Computed values

With RPBE//r²SCAN+rVV10, we obtain for the etch step *Al + *NH2 + HCl(g) → *Al-Cl + NH3(g) (HCl turning NH2 into NH3; once the site has reacted with 1 HCl) on F/H-terminated AlN(10-10) (one F per surface Al, one H per surface N) (0.93 nm² supercell) (remark: not checked against measurements; a higher saddle may lie on the way; includes a rearrangement after desorption; includes the relief of any strain from the step before; the saddle covers only a later part of the step) an effective activation energy Ea,eff (largest rise from any state to any subsequent state, desorption included) of 2.66 eV.
With RPBE + defect scattering theory, we obtain for O at a vacancy of Au near Au on Al's site in cubic purple plague (AuAl2) (space group Fm-3m) (remark: not checked against measurements; spin-orbit coupling would change it) a specific residual resistivity (dilute limit) of 18.2 μΩ cm per at.%.
With HSE06-D3(BJ)//r²SCAN+rVV10, we obtain for the reaction Al(HCOO)2* + F* + HCOOH(g) → Al(HCOO)3* + HF(g) at a top Al atom (originally bonded to 6 F) on α-AlF3(01-12) at its sixfold site (1.92 nm² cell) (remark: not checked against measurements; a state may be metastable) a ΔE_rxn for the ligand-uptake step of 0.28 eV.
With binary-encounter-Bethe (BEB) theory on G0W0 levels//ωB97X-D3(BJ), we obtain for gaseous RuF2Cl (name: chlorodifluororuthenium) (remark: not checked against measurements) a total electron ionization cross section at 100 eV of 10.7 Å², a total electron ionization cross section at 200 eV of 9.15 Å², a total electron ionization cross section at 500 eV of 5.72 Å² and a total electron ionization cross section at 1000 eV of 3.56 Å².
With HSE06 (partly with r²SCAN force constants) + T-matrix and Boltzmann transport, we obtain for vanadium on the gallium site in beta-gallium oxide (space group C2/m) (1×10²⁰ defects per cm³ on octahedral gallium sites, each of charge +2, ignoring scattering by free electrons and holes) (remark: the same calculation in r2SCAN missed its lab check on dopants that give free carriers; the change in the bonds probably reaches beyond the atoms calculated; the longest shear waves are probably too slow) an avg. phonon-defect scattering rate (ΔM only, f = 1 THz) of 0.0056 ns⁻¹.
Calculations on interstitial Ir in beta-Si3N4 (space group P63/m) (charge +2, spin 1/2, about Ci symmetry, nucleus: N with 3 Si at 1.78 to 1.80 Å and 1 Ir at 2.26 Å, 2.26 Å from the atom with the most spin, mean of 2 alike) with r²SCAN on HSE06 geometries (remark: in a test radical the isotropic part was over 25% off the all-electron value) yield an isotropic part of the nitrogen-14 hyperfine tensor of 1.66 MHz and an axial part b of the ¹⁴N hyperfine interaction (A∥ = a_iso + 2b) of 0.32 MHz.
Calculations on a C atom (bonded to 2 H, O and C; one of 3 alike) of intact adsorbed (3-aminopropyl)triethoxysilane on hydroxylated (-111) surface of monoclinic ZrO2 with 4.5 bridging OH groups per nm² (surface concentration Γ = 0.75 nm⁻²) with HSE06 ΔSCF on r²SCAN+rVV10 geometries (remark: not checked against measurements; a bond of the surface opens) yield a core-level C 1s binding-energy shift (relative to C bonded to 2 H, O and C in gaseous APTES) of -0.20 eV.
With HSE, we obtain for the Os_Ti defect in rutile (titanium dioxide) (charge 0, spin 1, about D2h symmetry, nucleus: Os with 6 O at 1.95 to 2.01 Å, part of the defect and with the most spin) (remark: transition-metal guests' couplings missed their lab check; much of the isotropic part may be the PAW potential's error; the PAW potential made test molecules' isotropic parts too large; the orbital term is left out, and may be large; the isotropic part lacks core polarization; in a test radical the isotropic part was over 25% off the all-electron value) a ¹⁸⁹Os isotropic hyperfine coupling constant of -351 MHz.
With r²SCAN ΔSCF on r²SCAN+rVV10 geometries, we obtain for an N atom (bonded to C and Mo, and to Ru of the surface) of intact adsorbed Mo(NtBu)2(NMe2)2 on bare Ru(0001) (coverage 0.63 per nm²) (remark: its lab check passed, but had no case like this; partly dissociated, with a bond stretched by over 18%) a N 1s binding energy (referenced to the Fermi level, calibrated to one measured line) of 397.00 eV.
With DD-r²SCAN, we obtain for the Se_i defect in zinc-blende ZnSe (net magnetization 1 μB (q = +1), 0 μB (q = 0)) (remark: such values missed their lab check) a vertical PL energy, conduction band electron captured by the defect at q = +1 of 1.86 eV, an E_abs for electron photoemission to the conduction band from q = 0 (vertical) of 2.58 eV, a photon energy of vertical emission on hole capture at charge 0, if radiative of 0.23 eV and a vertical optical ionization energy, hole to the valence band, initial charge state +1 of 0.95 eV.
Calculations on the reaction F* + H* → HF(g) (recombinative desorption) at two top atoms that face each other across a trough (Ge-F and Sn-H) on H-covered Ge(110) surface, apart from the reacting sites (surface cell area 1.36 nm²) with rev-vdW-DF2//r²SCAN+rVV10 (remark: r2SCAN+rVV10 missed its lab check on barriers) yield an activation barrier of 0.93 eV, a reverse reaction barrier relative to the adsorbed product state of 0.05 eV and an Ea,overall incl. desorption (largest energy increase from any state to a later one) of 1.31 eV.
With HSE06-D3//r²SCAN+rVV10, we obtain for WF6 on fluorinated wurtzite ZnO(0001) (5.6 bridging F/nm²) (coverage 0.92 per nm², reacted: split into WF5 (on O and Zn) and F (on Zn), 1 W-F bond opened) (remark: not checked against measurements; the slab has an unscreened polarization field; other products may be lower) a reactive adsorption energy E_ads vs. gas-phase adsorbate (more negative = stronger binding) of -2.00 eV.
With B2GP-PLYP-D3(BJ)//ωB97X-D3(BJ), we obtain for the gas-phase dissociation Y(NMe2)2(OH) → Y(NMe2)(OH) + NMe2 (remark: not checked against measurements) a bond dissociation energy (BDE) at 0 K of 3.52 eV.
Calculations on an O atom (bonded to 3 Ga and 1 Zn; 3.02 Å from the defect) at an O vacancy (charge 0; the missing O was bonded to 3 Ga; nearest metals Ga at 1.5 Å, Ga at 1.9 Å, Ga at 2.2 Å, Ga at 3.1 Å and Zn at 3.4 Å) in a-Ga-Zn-O (cation ratio Ga:Zn = 2:1) with r²SCAN (remark: such values missed their lab check; a learned potential made the glass; includes a lasting rearrangement of the glass) yield a ¹⁷O quadrupolar coupling constant C_Q of -2.02 MHz and an electric field gradient asymmetry parameter of 0.57.
Calculations on a Zn atom (neighbours O at 1.94, 1.97, 2.02 and 2.08 Å; nearest metal In at 3.00 Å; 2.35 Å from the defect) at an O vacancy (charge +2; the missing O was bonded to 1 Ga and 3 Zn; nearest metals Zn at 2.4 Å, Zn at 2.5 Å, Zn at 2.6 Å, Ga at 2.7 Å and In at 3.1 Å) in amorphous indium gallium zinc oxide with an atomic ratio of In:Ga:Zn = 3:2:1 with LAK on r²SCAN geometries (remark: such values missed their lab check; a learned potential made the glass) yield a C_Q (e²qQ/h) of ⁶⁷Zn of 47.2 MHz and an electric field gradient asymmetry parameter of 0.17.
Calculations on an O atom (bonded to 1 In and 2 Ga; 3.48 Å from the defect) at interstitial H (charge -1; as a hydroxyl; nearest metals Ga at 2.3 Å, Zn at 2.5 Å, In at 2.6 Å, Ga at 3.1 Å and In at 3.1 Å) in amorphous In-Ga-Zn oxide (In:Ga:Zn = 2:3:1) with r²SCAN (remark: not checked against measurements; a learned potential made the glass; metals trap two of the electrons, and in HSE06 such forms are almost never as stable as charge +1; includes a lasting rearrangement of the glass; without the cell's charged background, about 0.2 eV higher per unit of positive charge; with the core hole its sign may differ) yield an initial-state chemical shift of the O 1s binding energy from its mean in the defect-free film of 0.14 eV and a defect-induced initial-state shift in the O 1s binding energy of the same atom of -0.06 eV.
Calculations on the (S_O + Ti_Hf) complex in baddeleyite-type hafnium oxide (charge -1, spin 1/2, on the O site with 3 Hf at a mean 2.08 Å, about C1 symmetry, nucleus: Ti with 5 O at 1.91 to 2.20 Å and 1 S at 2.31 Å, part of the defect and with the most spin) with r²SCAN on HSE06 geometries (remark: transition-metal guests' couplings missed their lab check; much of the isotropic part may be the PAW potential's error; the orbital term is left out, and may be large; in a test radical the isotropic part was over 25% off the all-electron value) yield an isotropic hyperfine parameter a for ⁴⁷Ti of 15.3 MHz.
Calculations on the Σ = 5 (210) symmetric tilt boundary about [001] in fcc copper decorated with substitutional gold (1 Au per 0.14 nm² of GB, tension ⊥ GB, 0 K, fixed lateral cell, 30-site bicrystal, min. lateral size 3.6 Å, GB–GB distance 12 Å) with r²SCAN (remark: not checked against measurements; usually a few % past an instability) yield a theoretical tensile strength (peak normal stress) of 19.3 GPa.
Calculations on an O atom (bonded to 2 In and 2 Zn; 3.02 Å from the defect) at interstitial H (charge +1; as a hydroxyl; nearest metals Zn at 2.5 Å, Zn at 2.5 Å, In at 2.7 Å, In at 2.7 Å and In at 2.8 Å) in amorphous In-Zn oxide (In:Zn = 5:1) with r²SCAN (remark: such values missed their lab check; a learned potential made the glass; the sign means little, as η is near 1) yield a ¹⁷O quadrupolar coupling constant C_Q of -1.90 MHz and an electric field gradient asymmetry parameter of 0.94.
Calculations on In-site-doped In2O3 (Ia-3) with [Te]/([Te] + [In]) = 3.12% (9.5×10²⁰ cm⁻³) (neutral dopants periodically arranged on sites of symmetry 3 with 6-fold oxygen coordination, undoped lattice constants from r2SCAN, SOC omitted) with TASK on r²SCAN geometries (remark: the same calculation in HSE06 missed its lab check; another form is close in energy, and other methods may prefer it) yield a shift of the absorption onset to higher energy on filling the rigid bands of the undoped host with as many electrons of 1.128 eV, a rigid-band conductivity effective mass of the pure host at the same free-electron density of 0.397 m₀ and a bare plasma energy for the same number of electrons in the rigid bands of the undoped host of 1.82 eV.
Calculations on an In atom (bonded to 4 O at 2.16 to 2.34 Å and 1 Ga at 2.77 Å; 1.9 Å from the defect's centre; 6.3 Å into the amorphous InGaZnO4 from the other interface) at an O vacancy (charge 0; 6.3 Å into the amorphous InGaZnO4 from the interface) in a stack of amorphous HfO2 film on amorphous InGaZnO4 with HSE06 ΔSCF (remark: atoms' shifts narrowly missed their lab check; one small model of the interface; includes a wider rearrangement of the stack) yield an In 3d core-level shift relative to the same atom in the defect-free structure of -0.10 eV.
Calculations on the etch step (*Ge)2(*GeH)Ge(OH) + HBr(g) → (*Ge)2(*GeH)GeBr + H2O(g) (HBr replacing OH) on OH/H-terminated Ge(100)-(2×1) (one of each per dimer, all OH on one side of the row) (at the Ge initially bonded to O at 1.80 Å and to Ge at 2.44, 2.45 and 2.52 Å, breaking its 1.80 Å bond, 1.28 nm² cell) with r²SCAN+rVV10 (remark: not checked against measurements; a proton is already shared or passed in the adsorbed state) yield a reactant adsorption energy (negative if bound) of -0.97 eV.
Calculations on the O atom (of those within 4 Å) whose 1s level changes most at an O vacancy (charge 0) in amorphous phase of InGaZnO4 (3 K/ps quench) with r²SCAN ΔSCF (remark: not checked against measurements; a learned potential made the glass; some sites may ionize in a larger cell; some sites include a lasting rearrangement of the glass) yield an O 1s BE shift vs. the defect-free film's O mean (average of 31 sites) of -0.06 eV, a lowest of 31 site-resolved oxygen 1s binding-energy shifts, with the oxygen mean in the defect-free film taken as zero of -0.78 eV, an O 1s core-level binding energy shift relative to the O average in the defect-free film (maximum over 31 sites) of 0.98 eV, an O 1s binding energy shift scatter (1σ, 31 sites) of 0.44 eV and a mean core-level binding-energy shift ΔEB of O 1s (5 sites bonded to 1 In and 2 Ga, zero at the O average of the defect-free film) of 0.09 eV.
With r²SCAN on HSE06 geometries, we obtain for the (F_O + Zr_Y) complex in cubic yttrium oxide (space group Ia-3) (charge +1, spin 1/2, on the Y site with 6 O at a mean 2.28 Å, about C1 symmetry, nucleus: O with 4 Y at 2.24 to 2.31 Å, 4.19 Å from the atom with the most spin) (remark: in a test radical the isotropic part was over 25% off the all-electron value) a Fermi contact hyperfine coupling a_iso of ¹⁷O of -11.0 MHz and an A_dip(¹⁷O) (A∥ = A_iso + 2A_dip) of -3.31 MHz.
With PBEsol on r²SCAN geometries, we obtain for platinum diffusion by exchange with a vacancy in hexagonal tantalum nitride (TaN) (space group P-62m) (substitutional on the Ta site, paired with V_Ta) (remark: not checked against measurements; activation energies built on it missed their lab check) a migration energy along [001] of 3.66 eV, an upper bound on the 3D migration barrier of 5.36 eV and a peak energy of the highest impurity–vacancy exchange step, measured from the most strongly bound impurity–vacancy pair of 3.66 eV.
Calculations on the (Ga_Al + V_O) complex in theta-alumina (charge +1, spin 1/2, on the Al site with 4 O at a mean 1.77 Å and the O site with 3 Al at a mean 1.83 Å, about Cs symmetry, nucleus: Al with 5 O at 1.83 to 1.96 Å, 3.36 Å from the atom with the most spin, mean of 2 alike) with PBEsol on HSE06 geometries (remark: this charge is never the stable one) yield a ²⁷Al CQ of 8.07 MHz and a spin-up minus spin-down electron count in the atom's Voronoi cell of 0.075 electrons.
Calculations on an O atom (bonded to 3 In and 1 Zn; 3.97 Å from the defect) at interstitial H (charge -1; as H on metal; nearest metals In at 1.9 Å, In at 1.9 Å, In at 2.5 Å, In at 3.1 Å and In at 3.4 Å) in amorphous In-Zn oxide (In:Zn = 2:1) with r²SCAN (remark: such values missed their lab check; a learned potential made the glass; the structure isn't a minimum in HSE06; usually not the lowest form at this charge; includes a lasting rearrangement of the glass) yield a ¹⁷O quadrupolar coupling constant C_Q of -2.46 MHz and an electric field gradient asymmetry parameter of 0.36.
With HSE, we obtain for a nitrogen dangling bond with two Al neighbours and one Ga neighbour plus an added H atom, near the interface of Si3N4 grown on the polar faces of Al0.25Ga0.75N (1.0 Å into the Al0.25Ga0.75N from its (000-1) nitrogen-face interface with Si3N4 (interface 2)) (remark: one site in one model; a lower structure may be missing; not checked against measurements) a binding energy of H referenced to interstitial H (5.8 Å into Al0.25Ga0.75N), Fermi energy at the VBM of Al0.25Ga0.75N, positive = bound of 0.80 eV, an Eb (positive = bound) vs. H_i at 5.8 Å depth in Al0.25Ga0.75N, EF = (EV + EC)/2 of Al0.25Ga0.75N of 2.24 eV and an energy gained by moving H from an interstitial site 5.8 Å into Al0.25Ga0.75N to the bound site, EF at the conduction-band edge of Al0.25Ga0.75N of 1.32 eV.
Calculations on the second intermediate in the aqueous cleavage of the Zn-O bond of Zn(OH)(H2O)2-OZn(OH)(H2O)2 (a cluster model of an oxide of In, Ga, Zn or Sn, such as IGZO or ITO) by HF2⁻ (3 further explicit waters, etchant at 1 mol/L, a path on which the metal first binds the new group; at this point: with the bond whole and a new group other than water on the metal) with B3LYP-D4/C-PCM yield a Zn–O(leaving group) distance of 1.974 Å.
Calculations on the K_Zr defect in orthorhombic lead zirconate (PbZrO3) (space group Pbam) with r²SCAN with HSE06 band edges (remark: the host's gap is unsure; the carriers probably lie mostly on the host's atoms) yield a trap level Et − Ev (3+/+) of 0.66 eV and a trap depth Ec − Et (3+/+) of 3.20 eV.
With rev-vdW-DF2, we obtain for the reaction N2* → 2 N* on Al/Cu-terminated θ-CuAl2(101) (remark: this method missed its lab check) an Ea from the adsorbed reactant of 0.41 eV and a transition-state level on the energy profile, with the gas-phase reactant as zero of 0.33 eV.
Calculations on the vapor-phase conversion of Ni(C2H5)Cl and Zn(C2H5)2 into Ni(C2H5)2 and Zn(C2H5)Cl by exchange of ligands with CCSD(T)//ωB97X-D3(BJ) (remark: not checked against measurements; a large T1 diagnostic) yield a reaction enthalpy ΔHr (298 K) of -40.1 kJ mol⁻¹.